We ran DFT (PBEsol) on the band of the Hf-Cl stretch of Cl bonded to Hf (one mode per cell) at the reacting site after the step Zr-O-H* + HfCl4 → Zr-O-HfCl3* + HCl (earlier: ZrCl4 binds at O-H and loses Cl as HCl, then H2O replaces the grafted group's Cl with OH, releasing HCl (three times)) on α-cristobalite SiO$_2$(101) surface with 4.9 single silanol groups per nm² (1.6 nm² cell) (remark: such values missed their lab check in r2SCAN+rVV10; the product may have lower forms; less sure, as it couples to atoms that were held) and found that its vibrational frequency in the harmonic approximation is 323 cm⁻¹.
When the reaction Ag(py)* + pyridine(g) → Ag(py)2* (py = pyridine) at a top Ag atom (originally bonded to 4 Cl) on AgCl(100) slab (1.81 nm² cell) is calculated with r2SCAN+rVV10 (remark: not checked against measurements; a state may be metastable; the whole slab distorted, so it may not be the real surface), the reaction energy of the ligand's uptake is -0.76 eV.
When an O vacancy with added F near the interface of monoclinic HfO$_2$(001) on amorphous SiO$_2$ (5.9 Å into the monoclinic HfO2 from interface 1) is calculated with TASK (remark: one site in one model; the same calculation in HSE06 missed its lab check), the trap energy above the monoclinic HfO$_2$ valence band, +1/0 transition is 5.17 eV and the trap energy above the monoclinic HfO$_2$ valence band, 0/-1 transition is 5.31 eV.
We ran LDA + Kubo-Greenwood on PBEsol geometries on randomly placed Hf atoms on Cu sites in Cu in Fm-3m (12.0 per 100 lattice sites, atoms at rest, averaged over directions) and found that its residual electrical resistivity is 106 μΩ-cm and its residual resistivity per unit defect concentration is 8.8 μΩ cm per % of sites.
When an N atom (in C2H6N; bonded to 2 C, and to Ge of the surface) of the adsorbed product of the step Sn(NMe2)4 → Sn(NMe2)3* + NMe2* on bare Ge(100), with buckled dimers (p(2×2)) (coverage 0.78 per nm²) is calculated with r2SCAN ΔSCF on r2SCAN+rVV10 geometries (remark: its lab check passed, but had no case like this; the product may have lower forms), the N 1s binding energy (referenced to the vacuum level of the adsorbate-free surface, calibrated to one measured line) is 402.66 eV.
We ran harmonic transition-state theory on optB88-vdW//rev-vdW-DF2 on SiH$_2$Cl$_2$* dissociating into SiH$_2$Cl* and Cl* on Ru/Si-terminated RuSi (CsCl type) (110) precovered with 3.1 PF$_3$ per square nanometre (0.97 nm² cell) (remark: the same calculation in rev-vdW-DF2 missed its lab check on clean surfaces' barriers; it may split as it lands; the barrier may be too high, as the path starts above the reactants' lowest state) and found that its log10 k$_f$(200 °C) in s⁻¹ is 4.4, its log10 k$_f$(300 °C) in s⁻¹ is 5.8 and its log10 k$_f$(400 °C) in s⁻¹ is 6.8.
We ran r2SCAN-D4//ωB97X-D3(BJ) on the gas-phase dissociative electron attachment e⁻ + YCl2(NEt2) → YCl2 + NEt2⁻ (remark: not checked against measurements) and found that its E$_{th}$ (thermochemical, 0 K) is 3.02 eV.
We ran DD-PBE0 on HSE06 geometries on a scandium–fluorine defect pair (Sc$_{Si}$–F$_{i}$) in 4H-SiC in P6$_3$mc, #186 (4H polytype, charge -1, spin 1/2, on the quasi-cubic site of Si, about C1 symmetry, nucleus: Si with 1 F at 1.88 Å and 4 C at 1.89 to 1.97 Å, 1.92 Å from the atom with the most spin) (remark: this charge is never the stable one) and found that its net unpaired spin inside the atomic Voronoi polyhedron is 0.001 electrons.